Simulation summary

crystal, space group, system, functional, remark, result
orthorhombic silicon(IV) oxide, #33, uniaxial strain ∥ [001]: -0.8%, BKS (force field), doubtful: it relaxed to a cell whose proportions differ from the given one's by over 8%, strain energy per atom 0.412 meV per atom; σ_uniaxial (tensile > 0) -0.818 GPa
trigonal GaBPSb, #156, biaxially strained by -0.8% in the (101̄0) plane, PET-MAD-S 1.6 (machine-learned potential), -, strain energy per atom 1.544 meV per atom; mean in-plane normal stress in the tension-positive convention -1.698 GPa
trigonal SnGe, #156, "[0001] axis strained by -3.6%, remaining dimensions unchanged", DFT (PBEsol), doubtful, strain energy per atom 13.29 meV per atom
orthorhombic HfZr₂NbO₈, #25, uniaxial strain ∥ [001]: -1.6%, MACE-MPA-0 (machine-learned potential), -, strain energy per atom 2.823 meV per atom; σ_uniaxial (tensile > 0) -5.085 GPa